DFT results

HISS run on oxygen vacancy in low-density amorphous InGaZnO4 (5.24 g/cm³), 168-atom sample no. 8, Fermi level at the conduction band minimum, against ½O2 (remark: a learned potential made the glass; not checked against measurements; corrected for the glass's own relaxation) finished: lowest defect formation energy over all sites, charge state 0 = 3.16 eV